DFT results

[mBEEF] enargite-type Cu₃PSe₄ (remark: doubtful: it includes the strain energy of another functional's geometry): formation energy from the elements = -0.14 eV per atom
[rMS-RPBEl] FeNa₂H₄ in I4/mmm, no. 139 (remark: doubtful: the cell isn't fully relaxed): formation energy from the elements = -0.06 eV per atom
[WC] ScKS₂ in P6₃/mmc, no. 194 (remark: doubtful: it includes the strain energy of another functional's geometry): formation energy from the elements = -1.99 eV per atom
[rSCAN] WTa₂SiC₄ in P3m1, no. 156 (remark: doubtful: it includes the strain energy of another functional's geometry): formation energy from the elements = 0.08 eV per atom
[BLYP] IrTaP in Pnma, no. 62 (remark: doubtful: it includes the strain energy of another functional's geometry): formation energy from the elements = -0.45 eV per atom
[PET-MAD-S 1.6 (machine-learned potential)] Au2SnTe3 in Cmc21: formation energy from the elements = -0.08 eV per atom
[r2SCAN] GaBiTe₃ in R3m, no. 160: formation energy from the elements = 0.03 eV per atom
[MACE-MPA-0 (machine-learned potential)] ThSi2-type YSi2 in I41/amd: formation energy from the elements = -0.55 eV per atom
[MS-PBEl] MgTiPd4 in Cmmm: formation energy from the elements = -0.56 eV per atom
[r2SCAN] Li₂SiO₃ in Cmc2₁, no. 36: formation energy from the elements = -2.78 eV per atom; vs experiment: formation enthalpy = -1648.1 kJ/mol (298 K)
[PBEsol] Rh₅PdTi₂ in I4/mmm, no. 139: formation energy from the elements = -0.63 eV per atom
[optPBE-vdW] ordered YSi₁.₂₅Ge₀.₇₅ in C2, no. 5: formation energy from the elements = -0.49 eV per atom
[r2SCAN] Cd₂RuZr₆ in P6̄2m, no. 189: formation energy from the elements = -0.18 eV per atom
[HSE06] ZnPd₂Ni₄W in P4̄m2, no. 115 (remark: doubtful: it includes the strain energy of another functional's geometry): formation energy from the elements = -0.10 eV per atom
[r2SCAN+rVV10] ordered Zn₀.₅Hg₀.₅S in P2₁/m, no. 11: formation energy from the elements = -0.51 eV per atom
[r2SCAN+rVV10] In₃Pd₄ in I4/mmm, no. 139 (remark: doubtful: it includes the strain energy of another functional's geometry): formation energy from the elements = -0.45 eV per atom
[rev-vdW-DF2] ordered ScSbS₁.₅Te₁.₅ in P2/m, no. 10: formation energy from the elements = -0.91 eV per atom
[PBEsol] V3MnGa2C2 in P-3m1, P-3m1 order with 17% unlike pairs: formation energy from the elements = -0.46 eV per atom
[PBEsol] MgNi3O4 in Pm-3n: formation energy from the elements = -1.36 eV per atom
[vdW-DF] Au₃Ti₂ in Cmcm, no. 63 (remark: doubtful: it includes the strain energy of another functional's geometry): formation energy from the elements = -0.32 eV per atom
[SG4] Au₂BaF₁₂ in P4̄m2, no. 115 (remark: doubtful: it includes the strain energy of another functional's geometry): formation energy from the elements = -1.50 eV per atom
[r2SCAN] Zr₂MoN in Immm, no. 71: formation energy from the elements = -0.74 eV per atom
[LDA] Fe3IrSi4 in R3 (remark: doubtful: it includes the strain energy of another functional's geometry): formation energy from the elements = -0.66 eV per atom
[LDA] SrH₂F₄ in Fddd, no. 70 (remark: doubtful: it includes the strain energy of another functional's geometry): formation energy from the elements = -2.87 eV per atom